Simulation summary

With r2SCAN meta-GGA, we obtain for a neutral Hf vacancy (next to 6 N) in Hf4CN3 [Pm-3m] (32-atom cell, from the pure elements) (remark: doubtful: it includes the strain energy of another functional's geometry) an E_form of 2.26 eV.
With PET-MAD-S 1.6 (machine-learned potential), we obtain for a neutral Sn antisite on the Se site in TiSn3S4Se4 [C2/m] (relative to the pure elements, supercell of 24 atoms) an E_form of 1.18 eV.
Calculations on a neutral Fe vacancy (site 3 of 3) in Fe7Ru [P-6m2] (24-atom cell, Ru-rich) with MACE-MPA-0 (machine-learned potential) yield an E_form of 1.57 eV.
Calculations on a neutral N monovacancy in ZrN [P63/mmc] ((0001) biaxial strain ε = +1.5%, 36-atom cell, Zr-rich limit) with DFT (PBEsol) yield an E_form of -0.35 eV.
Calculations on neutral interstitial In in zincblende InAs (32-atom simulation cell, As-rich chemical potentials) with PET-OMat-S (machine-learned potential) yield an E_form of 2.41 eV.
Calculations on a neutral N vacancy (site 2 of 2) in Ti4CN3 [P-3m1] (32-atom cell, from the pure elements) with DFT (PBEsol) yield an E_form of 3.44 eV.
With SevenNet-l3i5 (machine-learned potential), we obtain for a neutral Ni vacancy (next to 4 Fe, 4 Ni and 4 Pt) in Fe2Pt3Ni3 [P-4m2] (32-atom cell, from the pure elements) an E_form of 1.48 eV.
Calculations on neutral Cu in an interstitial position in GeSi2N4 [P21/m] (relative to the pure elements, supercell of 28 atoms) with DFT (PBE) yield an E_form of 3.94 eV.
Calculations on a neutral P monovacancy in Au2PbP2 [Cmcm] (relative to the pure elements, supercell of 30 atoms) with PET-OMAD-S (machine-learned potential) yield an E_form of 2.13 eV.
With PET-OMAD-S (machine-learned potential), we obtain for a neutral Mo monovacancy in NbMoAl10 [R-3] (relative to the pure elements, supercell of 48 atoms) an E_form of 2.97 eV.
Calculations on a neutral As vacancy (site 2 of 7) in Ga5Al2As7 [Cm] (42-atom cell, from the pure elements) with PET-OMat-S (machine-learned potential) yield an E_form of 3.02 eV.
With DFT (PBE), we obtain for a neutral Ta vacancy (site 1 of 3) in Ta4As3P [C2] (32-atom cell, from the pure elements) an E_form of 3.18 eV.
With PET-OMAD-S (machine-learned potential), we obtain for a neutral Mo-on-Se antisite (site 3 of 3) in NbMoSSe3 [P3m1] (24-atom cell, from the pure elements) (remark: doubtful: it includes the strain energy of another functional's geometry) an E_form of 3.93 eV.
With DFT (PBE), we obtain for neutral interstitial Al in Li2AgAlN2 [Pmn21] (relative to the pure elements, supercell of 24 atoms) an E_form of -0.07 eV.
With DFT (PBEsol), we obtain for a neutral P monovacancy (next to 1 Al and 3 Ga) in GaAlP2 [P3m1] (relative to the pure elements, supercell of 36 atoms) (remark: doubtful) an E_form of 3.37 eV.
Calculations on a neutral Se monovacancy (site 2 of 2) in In3GaSe2S2 [P3m1] (in-plane strain: +1.5% biaxial, plane: (0001), cell size: 32 atoms, μi = μi(pure element)) with vdW-DF-cx (remark: doubtful: it includes the strain energy of another functional's geometry) yield an E_form of 2.13 eV.